First-principles data

Crystal & Space group & Case & Functional & Remark & Highest-frequency Γ mode without LO–TO splitting [cm^-1] \\
\hline
PdTe2 & P-3m1, no. 164 & -1% axial strain in the [11-20] direction & r2SCAN & without LO-TO splitting & 180 \\
ScGaAl2N4 & Cmmm, no. 65 & under 8 GPa pressure & PBEsol & without LO-TO splitting & 764 \\